crystal, space group, case, theory, result
Ti2Rh, "I4/mmm, #139", -, r²SCAN+rVV10, net magnetic moment μ 0.00 μ_B/atom
"4H-SiC:Al ([Al] = 10^20.1 cm⁻³, growth temperature 1600 °C, anion share 1)", -, -, VASP (PBEsol with hybrid band edges), log₁₀ of the hole density in cm⁻³ 17.44; log₁₀ of the concentration of compensating charges in cm⁻³ 18.18; supersaturation expressed as a chemical potential difference 0.385 eV
NaAlS2, "R-3m, #166", -, DFT (r2SCAN), theoretical energy gap 3.14 eV
Cu2GeI4, C2/m, (001) surface, optB86b-vdW, IP 5.30 eV